Simulation summary

monolayer hexagonal BN (h-BN), freestanding, recoil ejection of B from the surface, B recoil of 21.0 eV, one trajectory, polar 25° from the outward normal, azimuth random among open directions, B outermost with 3 bonds to surface N atoms, 4.06 nm² cell, 0 K / r2SCAN molecular dynamics / outward z-displacement of B at time 3.34 fs: 0.57 Å / outward z-displacement of B at time 6.62 fs: 1.07 Å / outward z-displacement of B at time 10.61 fs: 1.56 Å / outward z-displacement of B at time 15.41 fs: 2.04 Å / outward z-displacement of B at time 20.91 fs: 2.51 Å / outward z-displacement of B at time 28.61 fs: 3.03 Å